Computed values

formula	space group	method	remark	crystal density [g/cm3]
monoclinic MoNb3O8	Cm, #8	r²SCAN+U	-	5.08
Na5CoO2S	P4/mmm	DFT-r2SCAN	-	2.39
NiSbF5	P-1	r²SCAN+U	-	4.68
Y2Ni3PtGe4	P-4m2	DFT-r2SCAN	-	8.56
tetragonal SnPt2SrSb	P4/nmm, #129	DFT-r2SCAN	-	10.3
CuZn15	P-6m2	DFT-r2SCAN	-	7.86
trigonal Re2CaSr3N6	P-3m1, #164	DFT-r2SCAN	elastically unstable	5.55
rhombohedral Ni3La	R-3m, #166	DFT-r2SCAN	-	8.70
rhombohedral Ru4YLa	R3m, #160	DFT-r2SCAN	-	9.52
orthorhombic Pt2Ni	Cmcm, #63	DFT-r2SCAN	-	17.8
monoclinic Cr2CaF10	C2, #5	r²SCAN+U	-	2.89
orthorhombic Zr4Mg2Sc	Cmmm, #65	DFT-r2SCAN	-	4.57
monoclinic AgNiS2O8	C2/m, #12	r²SCAN+U	-	4.12
Y8C4Bi	C2/m	DFT-r2SCAN	-	5.51
tetragonal Sn4GaCu3La2	P-4m2, #115	DFT-r2SCAN	-	7.61
Sr2MgPtO6	Fm-3m	DFT-r2SCAN	-	6.63